Calculated properties

## orthorhombic Cs₂Pt₃O₄ (Fmmm)
hybrid DFT (HSE06) results
volume: 21 Å³/atom

## CrRuCl6 (P21/m)
r2SCAN+U results
volume: 23 Å³/atom

## monoclinic Na₃Mo₂Br₉ (Cm)
r2SCAN+rVV10 results
net moment: 0.4 μB/atom

## trigonal Mn₃NiZnGa (P3m1)
DFT-PBE results
energy of formation: 0.0 eV/atom

## hexagonal Zr₂N₂Se (P6₃/mmc)
DFT (r2SCAN) results
energy given off on taking up O2: 6.56 eV per molecule
mass that the first step takes up as O2: 18.4 %

## tetragonal LuThBi (P4/nmm)
r2SCAN+rVV10 results
bulk modulus: 77 GPa

## orthorhombic HfTiN₂Br₂ (Pmmn)
hybrid DFT (HSE06) results
calculated least direct gap: 0.92 eV

## Tl2Cr2O7 (I41/a)
r2SCAN+U results
remark: the magnetic order is undecided
largest atomic moment: 1.73 μB
magnetisation: 0.37 T
size of the spin polarisation at Fermi level: 69 %

## tetragonal PtI₃Cl (I-4)
hybrid DFT (HSE06) results
calculated least direct gap: 0.85 eV

## cubic KTlPo (F-43m)
DFT-PBE results
calculated band gap: 1.0 eV

## BaPo (Fm-3m)
DFT (r2SCAN) results
net moment: 0.0 μB/atom

## tetragonal MnCoIrSi (I-4m2)
DFT (r2SCAN) results
largest atomic moment: 3.31 μB
magnetisation: 0.00 T
size of the spin polarisation at Fermi level: 0.0 %
lead of parallel spins over the best other order: -20 meV per magnetic atom

## monoclinic K₂Pb₂Se₃ (C2/c)
r2SCAN+rVV10 results
volume: 34 Å³/atom

## monoclinic Ba₂CoO₄ (C2/m)
r2SCAN+U results
energy of formation: -2.2 eV/atom

## orthorhombic bismuth orthoniobate (BiNbO₄) (Pnc2)
r2SCAN+U results
net moment: 0.0 μB/atom

## Na3Cr4O8 (C2/m)
DFT (r2SCAN) results
energy of formation: -2.3 eV/atom

## MnRh2H (Pnma)
DFT (r2SCAN) results
largest atomic moment: 3.54 μB
magnetisation: 0.00 T
size of the spin polarisation at Fermi level: 0.0 %
lead of parallel spins over the best other order: -175 meV per magnetic atom

## TlLuZr3S8 (Cm)
r2SCAN+rVV10 results
volume: 24 Å³/atom

## cubic MnCo (Pm-3m)
DFT (r2SCAN) results
density: 7.67 g/cm³
cohesive energy: 3.97 eV/atom

## Cs2Al5F17 (Immm)
r2SCAN+rVV10 results
density: 3.58 g/cm³
energy above competing phases: 40 meV/atom
cohesive energy: 5.24 eV/atom

## hexagonal YV₆Sn₆ (P6/mmm)
r2SCAN+rVV10 results
volume: 18 Å³/atom

## rhombohedral Li₅V₃O₈ (R-3m)
DFT (r2SCAN) results
volume: 8 Å³/atom

## triclinic Cs₅AuSn₄ (P-1)
hybrid DFT (HSE06) results
calculated least direct gap: 1.18 eV

## monoclinic iron thiophosphate (FePS₃) (C2/m)
DFT (r2SCAN) results
energy of formation: -0.4 eV/atom